Simulation summary

Within r2SCAN with HSE06 band edges, interstitial C in InAlP2 in P-4m2 (remark: a lower state may be missing) is found to have a lowest stable charge of -1 e.
An Ag interstitial defect (Ag(i)) in LiNbO3-type LiTaO3 was studied in r2SCAN with HSE06 band edges (remark: a lower state may be missing; a further charge may be stable), where its lowest stable charge equals 0.00 e.
A W-for-Zr substitution (W(Zr)) in ZrSiO4 in I41/amd was studied in r2SCAN with HSE06 band edges (remark: the carriers may be the host's own; a charge may not be stable), where its lowest stable charge equals -1 e.
Ta on Si's site in HfSiO4 in I41/amd was studied in DD-RSH-CAM (remark: a further charge may be stable; the carriers may be the host's own; a charge may not be stable; this method missed its lab check), where its lowest stable charge equals -5 e.
A Ca-for-La substitution (Ca(La)) in cubic La2O3 in Ia-3 (Wyckoff 24d, CN = 6 (O), d_avg = 2.45 Å) was studied in HSE06 hybrid DFT (remark: not checked against measurements), where its lowest stable charge equals -1 e.
Within HSE06 hybrid DFT, a Mn-for-Ga substitution (Mn(Ga)) in Ga3AlP4 in P-43m (ordered phase of the alloy) (remark: this method missed its lab check) is found to have a lowest stable charge of -1 e.
Fe on B's site in Al7BN8 in Cm (an ordered alloy) was studied in HSE06 hybrid DFT (remark: a charge may not be stable; the carriers may be the host's own; this method missed its lab check), where its lowest stable charge equals -3 e.
Within DD-RSH-CAM, a Pd-for-Ti substitution (Pd(Ti)) in tetragonal BaTiO3 in P4mm (remark: the perfect host is probably unstable at 0 K; a further charge may be stable; a lower state may be missing) is found to have a lowest stable charge of -3 e.
Ag on Sb's site in orthorhombic Sb2Se3 in Pnma (on the 4c site with 6 Se neighbours at a mean 2.95 Å) was studied in r2SCAN+rVV10 with HSE06 band edges (remark: a lower state may be missing), where its lowest stable charge equals -2 e.
Within r2SCAN+rVV10 with HSE06 band edges, a Pb-for-Mo substitution (Pb(Mo)) in 2H-MoSe2 (remark: a further charge may be stable) is found to have a lowest stable charge of -2 e.
A F interstitial defect (F(i)) in Mg3CdTe4 in P-43m (ordered phase of the alloy) was studied in DD-RSH-CAM (remark: a lower state may be missing; a further charge may be stable; this method missed its lab check), where its lowest stable charge equals -1 e.
A Ta interstitial defect (Ta(i)) in 2H-AlN was studied in HSE06 hybrid DFT (remark: a lower state may be missing; a charge may not be stable; this method missed its lab check), where its lowest stable charge equals -2 e.
A Ru-for-Ga substitution (Ru(Ga)) in GaAl3P4 in P-43m (ordered phase of the alloy) was studied in DD-RSH-CAM (remark: a charge may not be stable), where its lowest stable charge equals -2 e.
Mn on Sr's site in Aurivillius-phase SrBi2Ta2O9 in Cmc21 was studied in r2SCAN with HSE06 band edges (remark: a further charge may be stable; this method missed its lab check), where its lowest stable charge equals 0.00 e.
Within r2SCAN with HSE06 band edges, a Cr interstitial defect (Cr(i)) in GaAl7N8 in Cm (ordered phase of the alloy) (remark: a lower state may be missing; a charge may not be stable) is found to have a lowest stable charge of -2 e.
Within DD-RSH-CAM, a Pt-for-Al substitution (Pt(Al)) in luzonite-type Ga3AlAs4 (ordered phase of the alloy) is found to have a lowest stable charge of -2 e.
A substitutional bismuth impurity at the aluminum site in ordered AlSb₀.₇₅As₀.₂₅ in P-43m, #215 (chemically ordered alloy) was studied in r2SCAN+rVV10 with HSE06 band edges, where its lowest stable charge equals 0.00 e.